{"formula": "aqueous cleavage of the Si-O bond of Si(OH)3-OH by HF with HCl", "case": "reactants plus 3 explicit H2O, preformed etchant complex conc. 1 M, associative mechanism", "xc": "DLPNO-CCSD(T)/CBS//B3LYP-D4 plus ωB97M-V/SMD solvation", "remark": "this method missed its lab check", "ΔG(separated reactants → reactant complex) at 25 °C [kJ mol⁻¹]": 12.0, "ΔG‡(TS1) vs. separated reactants (Si–F formation + H transfer, 25 °C) [kJ mol⁻¹]": 59.9, "ΔG for forming the first intermediate, an adduct, from the separate reactants at 25 °C [kJ mol⁻¹]": 32.6, "TS2 free energy vs. free reactants (2 H transfers, 25 °C) [kJ mol⁻¹]": 43.4, "ΔG(IM2) relative to isolated reactants (adduct, T = 25 °C) [kJ mol⁻¹]": 11.5, "G(INT3, adduct) − G(separated reactants) at 25 °C [kJ mol⁻¹]": 8.2}
{"formula": "amorphous SiO2 with 4.1 OH per nm²", "case": "S atom (in CH3O3S; bonded to 3 O and C) of the adsorbed product of the step OH* + MeSO3H → O3SMe* + H2O, coverage 0.69 per nm²", "xc": "r2SCAN ΔSCF on r2SCAN+rVV10 geometries", "remark": "its lab check passed, but had no case like this; one small patch, and a learned potential made the glass; the surface is metastable, as it has a lower form; the product may have lower forms", "S 2p3/2 XPS binding energy referred to the vacuum level of the surface before adsorption and calibrated to a single measured peak [eV]": 174.92}
{"formula": "gas-phase ligand-exchange reaction InCl3 + Si2H6 → InHCl2 + SiH3SiH2Cl", "xc": "ωB97X-D3(BJ)", "d(In–H) of the new bond in the first product [Å]": 1.69, "Mayer bond order of the first product's new indium–hydrogen bond": 0.95, "Hirshfeld atomic charge of indium in product 1 [e]": 0.62, "Si-Cl distance (new bond, second product) [Å]": 2.06, "Mayer bond order of the new Si-Cl bond in the second product": 1.11, "q_Hirshfeld(Si) at the reaction site in the second product [e]": 0.25}
{"formula": "Si(100)-(2×1), with one F on each dimer atom", "case": "etch step (*Si)2(*SiF)GeF + HF(g) → (*Si)2GeF2 + *SiHF (HF breaking the Ge-Si dimer bond; Ge in place of the reacting Si atom), 1.18 nm² cell", "xc": "HSE06-D3(BJ)//r2SCAN+rVV10", "remark": "not checked against measurements", "adsorption energy of the reactant in the initial state, negative when bound [eV]": -0.35, "reaction energy ΔE_r from the isolated reactants to the product [eV]": -0.54}